| Compound | Space group | System | Functional | Result |
|---|---|---|---|---|
| defect chalcopyrite ZnIn2Te4 | - | at the lattice parameters of CdIn2Te4 | PBEsol | ⟨dNN⟩ 2.718 Å; mean bond length between the Zn site and its 4 nearest neighbours 2.674 Å |
| SrSn3O4 | P-62c | - | DD-r²SCANH+SOC | calculated smallest direct gap 2.926 eV |